Calculated properties

bare W(110), trimethoxy(propyl)silane adsorbed, 1.13 nm² cell, gas at 10 Pa; transition-state theory on rev-vdW-DF2//r2SCAN+rVV10 (remark: this method missed its lab check on desorption; the adsorbed molecule has a nearly broken bond); log10 of the equilibrium fractional coverage by the intact molecule, ignoring reactions (250 °C) 0.0
β-ZrF4(100), reaction ZrH2* + F* + H2(g) → ZrH3* + HF(g) at a top Zr atom (originally bonded to 6 F), 1.54 nm² cell; r2SCAN+rVV10 (remark: not checked against measurements); reaction energy of the ligand's uptake 2.22 eV
standard-density a-SiO2 network prepared by the bond-switch technique, one Kr atom, at the minimum-energy site of one simulation cell, centre 3.6 Å from the closest atom of the guest-free glass, closest contact Kr···O = 3.61 Å; r2SCAN on r2SCAN+rVV10 geometries (remark: not checked against measurements; the glass is a bond-switching model); solution energy (from the free gas, negative if bound) -0.10 eV
beta-Ga2O3, substitutional Pt impurity at the Ga site, Ga_oct site, defect charge +1; HSE; on-site force constant of Pt (softest direction) 42.9 eV/Å²; on-site force constant of Pt (intermediate direction) 50.8 eV/Å²; on-site force constant of Pt (stiffest direction) 54.0 eV/Å²
inward N diffusion at Rh(111), weakest-bound atom of a 10.6 atoms/nm² N adlayer (6 per supercell), from its preferred adsorption site to its preferred subsurface site in the top 2.15 Å, others still adsorbed; r2SCAN+rVV10 + harmonic transition-state theory on rescaled rev-vdW-DF2 geometries and vibrations (remark: not checked against measurements; the slab may have a lower magnetic state; metastable, as a structure with two adatoms bonded lies lower; the saddle leads to a state with a displaced host atom); log10 of the rate constant in s⁻¹ (200 °C) 1.7; log10 of the rate constant in s⁻¹ (300 °C) 3.7; log10 of the rate constant in s⁻¹ (400 °C) 5.0
GaAs(110), with one OH on each top Ga and one H on each top As, etch step *Ga + *OH + HBr(g) → *Ga-Br + H2O(g) (HBr turning OH into H2O), simulation cell with a 1.35 nm² cross-section parallel to the surface; r2SCAN+rVV10 (remark: the saddle covers only a later part of the step; the surface is metastable, as it has a lower form); Ga-Br distance at the transition state (a bond that the reaction forms) 3.17 Å; O-H distance at the transition state (a bond that the reaction forms) 0.99 Å; Br-H distance at the transition state (a bond that the reaction breaks) 2.15 Å; O-Ga distance at the transition state (a bond that the reaction breaks) 1.99 Å; lower bound on the transition state's imaginary frequency 48 cm-1
low-density amorphous InGaZnO4 (5.53 g/cm³), O atom (bonded to 1 In, 1 Ga and 2 Zn at 1.84 to 2.47 Å), pristine structure from quench run 2; HSE06 on r2SCAN geometries (remark: such values missed their lab check; a learned potential made the glass); quadrupole coupling C_Q of ¹⁷O 3.68 MHz
single W atom on free-standing monolayer 1H-WSe2 with one Se of the top layer substituted by O; RPBE on r2SCAN+rVV10 geometries (remark: the same calculation in r2SCAN+rVV10 missed its lab check; the top is a crossing of two electronic states); energy relative to the free atom (at the transition state for passing through) -0.37 eV; energy relative to an adatom on the pristine sheet (at the transition state for passing through) 0.22 eV
gas-phase reaction InF2(OH) → InF2 + OH; ωB97M(2)//PBE0-D3(BJ) (remark: not checked against measurements); bond dissociation enthalpy at 298 K 338.6 kJ/mol
Si(111), with one H on each top Si atom, etch step (*Si)3SiH + HF(g) + HF(g) → (*Si)3SiF + HF(g) + H2(g) (HF replacing H, with a second HF as the proton's relay), 1.15 nm² cell; ωB97M-V//r2SCAN+rVV10 (remark: not checked against measurements); co-adsorption energy of both molecules before reaction (negative if bound) -0.44 eV; reaction energy (from the separated reactants to the separated products) -0.94 eV; reaction energy (from the separated reactants to the adsorbed products, before desorption) -1.25 eV; desorption energy of both gaseous products 0.32 eV
Cu (space group Fm-3m, #225), free-standing 1.24 nm thick (111) film, 6 atomic layers thick, top surface covered by an ordered nitrogen overlayer at 9 atoms nm⁻², T = 300 K, current ∥ [1-21]; PBEsol on rescaled r2SCAN geometries (remark: not checked against measurements); ballistic conductance per width 14.0 G₀/nm; ballistic conductance per cross-sectional area 0.880 ×10¹⁵ S/m²; ratio to the bulk's ballistic conductance per area 0.774; ratio to the bulk's conductivity (at the same constant relaxation time) 0.487; ratio to the clean film's ballistic conductance (along the same crystal direction) 0.774
gas-phase DEA channel InCl(OH2) + e⁻ → In(OH2)⁻ (as loosely bound fragments) + Cl; PBE0-D3(BJ)//ωB97X-D3(BJ) (remark: not checked against measurements); thermochemical threshold energy at 0 K 3.98 eV
clean Si(001)-2×1, with one As atom just under the site, reaction SiH3CH3(g) → SiH2CH3* + H* (dissociative adsorption) at the two atoms of one dimer (bare Si and bare Si), 2.36 nm² cell; transition-state theory on r2SCAN+rVV10 (remark: this method missed its lab check on barriers); log10 of the rate of crossing the barrier in s⁻¹ (from the gas at 1 Torr, per free site, 400 °C) 2.5; log10 of the rate of crossing the barrier in s⁻¹ (from the gas at 1 Torr, per free site, 600 °C) 2.3; log10 of the rate of crossing the barrier in s⁻¹ (from the gas at 1 Torr, per free site, 800 °C) 2.3; log10 of the rate of crossing the barrier in s⁻¹ (from the gas at 1 Torr, per free site, 1000 °C) 2.3
amorphous mixed oxide of indium, gallium and zinc in the atomic proportions 1:3:2, O atom (bonded to 2 Ga and 1 Zn; 2.99 Å from the defect) at interstitial H (charge +1; as a hydroxyl; nearest metals Zn at 2.2 Å, Zn at 2.4 Å, Ga at 2.4 Å, Zn at 2.5 Å and Zn at 2.5 Å); r²SCAN (remark: not checked against measurements; a learned potential made the glass; without the cell's charged background, about 0.2 eV higher per unit of positive charge; with the core hole its sign may differ); initial-state O 1s binding-energy shift (relative to its element's mean in the defect-free film) -0.03 eV; initial-state O 1s binding-energy shift (relative to the same atom without the defect) -0.02 eV
amorphous form of In2O3, In atom (bonded to 6 O at 2.07 to 2.42 Å), pristine structure from quench run 4; HSE06 on r2SCAN geometries (remark: such values missed their lab check, which had only other elements; a learned potential made the glass); quadrupole coupling C_Q of ¹¹⁵In 145 MHz
isolated neutral In–I atom pair, spin treatment: unrestricted, state: lowest found; scalar-relativistic r2SCAN; expectation value of S² (2.4 Å apart) 0.00
isolated neutral Nb–Hf atom pair, lowest-energy state found, with respect to the isolated atoms; scalar-relativistic PBE0 (remark: not checked against measurements; lacks spin-orbit coupling, which matters here); interaction energy (1.8 Å apart) 0.304 eV; interaction energy (2 Å apart) -2.187 eV; interaction energy (2.2 Å apart) -2.663 eV
reaction W2(O2CCF3)4(cr) = W2(O2CCF3)4(g), molecules joined by long bonds, space group P-1, 1 formula unit per primitive cell, hypothetical packing copied from the Mo analogue; rev-vdW-DF2 (remark: this method missed its lab check on differences between like compounds); change in zero-point energy on sublimation -2.9 kJ/mol
amorphous Ga-Zn-O with Ga:Zn = 1:1, O atom (bonded to 1 Ga and 2 Zn; to 1 Ga and 3 Zn without the defect; 2.95 Å from the defect) at an O vacancy holding one H (charge +1; as H on metal; the missing O was bonded to 2 Ga and 1 Zn; nearest metals Zn at 1.9 Å, Ga at 2.1 Å, Ga at 2.2 Å, Ga at 3.2 Å and Zn at 3.2 Å); r²SCAN (remark: such values missed their lab check; a learned potential made the glass); quadrupole coupling C_Q of ¹⁷O 4.43 MHz; field-gradient asymmetry η 0.88
a free-standing (101) film of 5 cation layers cut from tetragonal (P42/nmc) Hf0.5Zr0.5O2, indexed on a 3.6 × 3.6 × 5.2 Å cell, Hf and Zr in alternate planes, with 2 × (O replaced by NH) on each face per 45 Å² cell; r2SCAN+rVV10 (remark: not checked against measurements); surface energy (mean of both faces, relative to the crystal and free NH3 and H2O at 0 K) 2.21 J/m2; energy relative to the bulk monoclinic (P21/c) phase and free NH3 and H2O at 0 K 717.2 meV per cation; energy of the crystal that it was cut from relative to the bulk monoclinic (P21/c) phase 94.9 meV per cation; energy change from the bare film (per O replaced by NH, taking up NH3 and giving off H2O, negative if favorable) 0.991 eV
AlRh (space group Pm-3m, #221), randomly placed interstitial C atoms, N_defects/N_sites = 11.8/100; LDA on PBEsol geometries (remark: a cell changed shape, which a film might not allow; not fully relaxed); density of states at the Fermi level 0.35 states/(eV atom)
polar orthorhombic (Pca21) HfO2 with Te on 3.12% of the cation sites, stress-free, one quasi-random Hf31TeO64 cell; r²SCAN (remark: not checked against measurements); mean optical permittivity 4.78
amorphous mixed oxide of indium, gallium and zinc in the atomic proportions 2:1:2, In atom (bonded to 5 O and 1 H; to 6 O without the defect; 2.13 Å from the defect) at an O vacancy holding one H (charge -1; as H on metal; the missing O was bonded to 2 In and 2 Zn; nearest metals Zn at 2.0 Å, In at 2.1 Å, In at 2.3 Å, Zn at 2.4 Å and Ga at 2.7 Å); r²SCAN (remark: such values missed their lab check, which had only other elements; a learned potential made the glass; it may ionize in a larger cell; metals trap two of the electrons, and in HSE06 such forms are almost never as stable as charge +1); quadrupole coupling C_Q of ¹¹⁵In 139 MHz; field-gradient asymmetry η 0.70
gaseous Zr(NMe2)(OH)⁺, doublet, cation of: (dimethylamido)(hydroxo)zirconium; ωB97X-D3(BJ); Zr-N distance 1.929 Å; Zr-O distance 1.861 Å; N-Zr-O angle 106 degrees